When the band of the O-H stretch of hydrogen-bonded OH bonded to Si (the higher in wavenumber of 2 such; one mode per cell) at the reacting site after the step O-H* + Si(nPr)(OMe)3 → O-Si(OMe)3* + C3H8 on a-SiO2 terminated by OH at an areal density of 4.1 nm⁻² (1.5 nm² cell) is calculated with r2SCAN+rVV10 (remark: one small patch, and a learned potential made the glass; the product may have lower forms), the d_avg of the bonds involved in the stretching mode is 0.978 Å, the Cartesian harmonic force constant k coupling the two atoms along their bond is 41.6 eV/Å² and the H···O H-bond distance is 1.81 Å.